First-principles data

Crystal  Space group  Case  Theory  Result
C3S8  #2  -  M05  calculated smallest direct gap 3.260 eV
FeRu2  #139  -  GAM  calculated energy band gap 0.00 eV
HfRuGe  #62  -  DFT-PBEsol  density of states N(E) averaged over approximately EF ± 0.4 eV 0.451 states/eV per atom; relative energy vs. the P-62m polymorph 48.72 meV atom⁻¹
NbTi2Si3C6  #156  -  MGGAC  density of states N(E) averaged over approximately EF ± 0.4 eV 0.245 states/eV per atom
Ta3MnIr4  #65  -  PET-OMat-S (machine-learned potential)  G_Hill 104.8 GPa; Hill-averaged Young's modulus 272.5 GPa; Poisson's ratio from the Hill-averaged bulk and shear moduli 0.300; polycrystalline longitudinal elastic wave velocity vl 4.465 km s⁻¹; vt (polycrystal) 2.387 km s⁻¹; θD^el 318.9 K
CrBiS4  -  free-standing 2D crystal  DFT-r2SCAN  electron work function 6.55 eV
CaCu2O2  I41/amd  -  DFT-PBEsol  calculated smallest direct gap 1.367 eV
Ag2Cu2Zn  #166  -  DFT-HSE06  V/N 14.9 Å^3/atom